Within DFT (r2SCAN), an extra W atom in amorphous Zr2Al2O7 (charge +4, mean over cells' lowest sites) (remark: a learned potential made the glass) is found to have an atoms-in-molecules (AIM) charge on W of 2.47 e and a spin moment of the whole cell (N↑ − N↓) of 1 Bohr magnetons. Cleavage through a sheet of W on Co sites in the (111) plane of CoSi2 (cobalt disilicide) (space group Fm-3m, cubic) (fluorite-type structure, 2.05 W per nm² or 1 per 4 primitive cells of the plane, neutral cell, cut between atomic planes 1.53 Å apart, with Si outermost on both sides, with W in the crystal before cleaving) was studied in DFT (r2SCAN), where its partial charge on tungsten from Bader analysis equals -0.15 e, its d_min(W-Si) equals 2.418 Å and its elongation along the sheet normal equals 0.11 Å. Within DFT (r2SCAN), tungsten diffusion via vacancies in TiAl3 (titanium trialuminide) (space group I4/mmm, tetragonal) (starting from W on Al's site and a vacancy of Al, whose lowest pair has W moved to Ti's site) is found to have a Q_Bader(W), lowest-energy state of -2.81 e, a μ(W) in the lowest-energy state of 0 Bohr magnetons, a ground-state relaxation volume of -4.1 Å³, a closest W-Al contact in the lowest-energy structure of 2.63 Å and a closest W-Ti contact in the lowest-energy structure of 2.73 Å.